Simulation summary

- Ag2TeS3 (space group Cc): DFT (r2SCAN) elastic tensor component C44 11.8 GPa, elastic tensor component C55 9.2 GPa, elastic tensor component C66 16.0 GPa, elastic tensor component C15 -2.2 GPa, elastic tensor component C25 5.1 GPa, elastic tensor component C35 9.4 GPa
- Li2SnSe3 (space group Cc): r2SCAN+rVV10 and r2SCAN elastic tensor component C44 12.3 GPa, elastic tensor component C55 12.2 GPa, elastic tensor component C66 11.1 GPa, elastic tensor component C15 -1.7 GPa, elastic tensor component C25 -0.7 GPa, elastic tensor component C35 -4.3 GPa